Simulation summary

- CoV2Se4 in C2/m, monoclinic: DFT-r2SCAN absolute value of eQV_zz/h at the vanadium nucleus 3.57 MHz, highest nuclear quadrupole resonance frequency of vanadium 0.749 MHz
- GeO2 in P1, triclinic: DFT-r2SCAN shortest Ge–O bond length 1.71 angstrom
- C11H9BrO4 in P21: r²SCAN+rVV10 E_f -0.25 eV/atom
- Li2(SH)(SeH) in Pmc21, orthorhombic: DFT-r2SCAN electron effective mass along the c axis 0.21 mₑ, electron effective mass along b 1.2 mₑ, conduction-band effective mass along a 1.4 mₑ
- Hf12ZrN7 in R-3: DFT-r2SCAN g(EF) 0.58 per eV per atom
- MnPdBr6 in C2/m, monoclinic: DFT-HSE06 theoretical lowest direct bandgap 1.06 eV
- KNaReH9 in Pnma, orthorhombic: DFT-r2SCAN electron effective mass along b 1.6 mₑ, electron effective mass along the c axis 5.2 mₑ, conduction-band effective mass along a 6.0 mₑ
- CaLa3VO8 in Cmcm, orthorhombic: DFT-r2SCAN shortest V–O bond length 1.70 angstrom, shortest Ca–O bond length 2.21 angstrom, shortest La–O bond length 2.37 angstrom
- Mg4Rh2In5 in P2/m, monoclinic: DFT-r2SCAN E_f -0.28 eV/atom
- Mg2FePtO6 in R3: r²SCAN+U magnitude of ms(Fe) with SOC 3.88 Bohr magnetons, magnitude of ms(Pt) with SOC 0.18 Bohr magnetons, net spin magnetic moment including spin–orbit interaction 4.15 μB per formula unit
- Y3Rh7Pd2 in R-3m, rhombohedral: DFT-r2SCAN real permittivity ε′ at 633 nm -10, imaginary part of the relative permittivity at 633 nm 26
- Y3Ag3Bi4 in I-43d: r²SCAN+rVV10 dE_g/dP 0.0 meV/GPa, theoretical band gap volume deformation potential 0.00 eV, theoretical volume deformation potential of the minimum direct band gap -1.20 eV, B 70.9 GPa
- BaAu6Ge4 in P1, triclinic: DFT-r2SCAN theoretical E_gap with SO coupling 0.00 eV
- Mg6In5Ga in Cmmm: DFT-r2SCAN V/N 22.0 A^3/atom
- Mg2RhGa in P63/mmc: DFT-r2SCAN stiffness matrix element C11 165 GPa, stiffness matrix element C12 91.9 GPa, stiffness matrix element C13 57.4 GPa, stiffness matrix element C33 101 GPa, stiffness matrix element C44 37.1 GPa
- K2LiBO3 in C2, monoclinic: DFT-r2SCAN stiffness matrix element C46 -0.3 GPa